Simulation summary

Compound & Theory & Result \\
\hline
gaseous CdMe & PBE0-D3(BJ) & distance from the central Cd to the ligand C atom 2.229 angstrom; partial charge on the central Cd from IAO population analysis 0.51 e; central-atom Cd charge from Bader charge analysis 0.28 e \\
gaseous [CdEt2]2 & PBE0-D3(BJ) & distance from the central Cd to the ligand C atom 2.136 angstrom; partial charge on the central Cd from IAO population analysis 1.07 e; central-atom Cd charge from Bader charge analysis 0.70 e; internuclear distance between the central atoms 3.227 angstrom \\